Computed values

| crystal | space group | case | theory | result |
|---|---|---|---|---|
| VSe2 | - | freestanding sheet | DFT (PBE) | electronic DOS in a window of about ±0.2 eV centered on the Fermi energy 0.470 states/eV per atom; spin polarization ratio near the Fermi energy -8.75 %; average in-plane Young's modulus Y2D 63.98 N/m |
| TiCSi2O8 | P3 | - | DFT (PBE) | calculated direct gap Eg,dir 3.814 eV |
| YPbPS | P4/mmm | biaxially strained by -4.5% in the (001) plane, cell otherwise fixed | DFT (PBE) | total energy per atom referenced to zero strain 71.83 meV atom⁻¹; average in-plane normal stress (+ tensile, − compressive) -11.57 GPa |
| InGa2As3 | I-4m2 | +0.8% (001) biaxial strain | DFT (PBEsol) | calculated energy band gap 0.00 eV |